Simulation summary

Crystal & Case & Method & Remark & Result \\
\hline
N_O near the a-HfO$_{2}$/a-InGaZn$_{4}$O$_{7}$ interface & 2.8 Å deep in the a-HfO$_{2}$ layer measured from interface 2, bonded to 3 Hf and 1 Zn & HSE06 hybrid DFT & one site in one model; a metastable level; includes a wider rearrangement of the stack; not converged with the cell's size; this method missed its lab check & transition level above valence band of amorphous InGaZn4O7 (+5/+4) 1.91 eV; transition level below conduction band of amorphous InGaZn4O7 (+5/+4) 0.56 eV; transition level above valence band of amorphous HfO2 (+5/+4) 1.85 eV; transition level below conduction band of amorphous HfO2 (+5/+4) 3.71 eV; transition level above valence band of amorphous InGaZn4O7 (+4/+3) 2.17 eV; transition level below conduction band of amorphous InGaZn4O7 (+4/+3) 0.31 eV \\
C_O + H near the interface of amorphous Al$_{2}$O$_{3}$ on amorphous InGaZn$_{4}$O$_{7}$ & 1.9 Å into the a-InGaZn$_{4}$O$_{7}$ from interface 1 & HSE06 hybrid DFT & one site in one model; a metastable level; the passivant doesn't stay bonded at the defect; includes a wider rearrangement of the stack; this method missed its lab check & transition level above valence band of amorphous InGaZn4O7 (+4/+3) 1.43 eV \\